Calculated properties

PBEsol+SOC run on L12 AlCo3, (001) in-plane biaxial strain of +3% finished: density of states within about 0.2 eV of the Fermi level = 1.549 states/eV per atom, largest spin moment on one atom = 1.472 μB, largest orbital moment on one atom, in size = 0.113 μB
optB88-vdW run on Ti2WMoC4 [C2/m] (remark: doubtful: it includes the strain energy of another functional's geometry) finished: formation energy = -0.5 eV/atom
PET-OMat-S (machine-learned potential) run on PbHgSeTe [Pmm2] finished: volume = 39 Å³/atom
PET-OMat-S (machine-learned potential) run on Fe6Al2PN [C2/m] finished: formation energy = -0.1 eV/atom